Calculated properties

1. chromium diboride (space group R3̄m): r2SCAN meta-GGA (remark: metallic, and in good metals electrons carry most of the heat) κe at 300 K (Wiedemann–Franz, PBEsol) 66 W/m-K, ratio of bulk modulus to shear modulus 1.11, compressional wave velocity 10.8 km s⁻¹, transverse wave speed cT 6.91 km s⁻¹, Debye-averaged speed of sound 7.59 km s⁻¹, θD 1142 K, κph,min 3.5 W/m-K [lab value: CrB2 (P6/mmm): Debye temperature = 690 K (calorimetric, corrected for antiferromagnetic magnon contribution, low-temperature heat capacity)]
2. ZrIr₂Zn (space group Fm3̄m): r2SCAN meta-GGA (remark: metallic, and in good metals electrons carry most of the heat) κe at 300 K (Wiedemann–Franz, PBEsol) 59 W/m-K, ratio of bulk modulus to shear modulus 2.52, compressional wave velocity 4.85 km s⁻¹, transverse wave speed cT 2.47 km s⁻¹, Debye-averaged speed of sound 2.77 km s⁻¹, θD 329 K, κph,min 0.87 W/m-K
3. fct CoPt: r2SCAN meta-GGA (remark: metallic, and in good metals electrons carry most of the heat) κe at 300 K (Wiedemann–Franz, PBEsol) 190 W/m-K, ratio of bulk modulus to shear modulus 2.34, compressional wave velocity 4.78 km s⁻¹, transverse wave speed cT 2.49 km s⁻¹, Debye-averaged speed of sound 2.79 km s⁻¹, θD 350 K, κph,min 0.97 W/m-K
4. HoAgPb (space group P63mc): r2SCAN meta-GGA (remark: metallic, and in good metals electrons carry most of the heat) electronic thermal conductivity from the Wiedemann–Franz law at 300 K 21 W/m-K, ratio of bulk modulus to shear modulus 1.90, compressional wave velocity 3.36 km s⁻¹, transverse wave speed cT 1.87 km s⁻¹, Debye-averaged speed of sound 2.08 km s⁻¹, θD 214 K, κph,min 0.47 W/m-K
5. ZrTiCu (space group P4/nmm): r2SCAN meta-GGA (remark: metallic, and in good metals electrons carry most of the heat) electronic thermal conductivity from the Wiedemann–Franz law at 300 K 20 W/m-K, ratio of bulk modulus to shear modulus 2.43, compressional wave velocity 5.37 km s⁻¹, transverse wave speed cT 2.77 km s⁻¹, Debye-averaged speed of sound 3.10 km s⁻¹, θD 358 K, κph,min 0.91 W/m-K
6. MnAl₂ (space group Cmcm): r2SCAN meta-GGA (remark: metallic, and in good metals electrons carry most of the heat) κe at 300 K (Wiedemann–Franz, PBEsol) 16 W/m-K, ratio of bulk modulus to shear modulus 1.22, compressional wave velocity 7.06 km s⁻¹, transverse wave speed cT 4.42 km s⁻¹, Debye-averaged speed of sound 4.87 km s⁻¹, θD 600 K, κph,min 1.5 W/m-K
7. Mg₂Cu₃Ge (space group R3̄m): r2SCAN meta-GGA (remark: metallic, and in good metals electrons carry most of the heat) electronic thermal conductivity from the Wiedemann–Franz law at 300 K 89 W/m-K, ratio of bulk modulus to shear modulus 1.60, compressional wave velocity 5.60 km s⁻¹, transverse wave speed cT 3.27 km s⁻¹, Debye-averaged speed of sound 3.62 km s⁻¹, θD 442 K, κph,min 1.1 W/m-K
8. Zr₄NbC₅ (space group I4/mmm): r2SCAN meta-GGA (remark: metallic, and in good metals electrons carry most of the heat) electronic thermal conductivity from the Wiedemann–Franz law at 300 K 27 W/m-K, ratio of bulk modulus to shear modulus 1.32, compressional wave velocity 8.51 km s⁻¹, transverse wave speed cT 5.22 km s⁻¹, Debye-averaged speed of sound 5.76 km s⁻¹, θD 736 K, κph,min 1.9 W/m-K